DFT results

YTiGe (space group P4/nmm) | DFT (PBE) | density of states N(E) averaged over approximately EF ± 0.4 eV: 1.047 states/eV per atom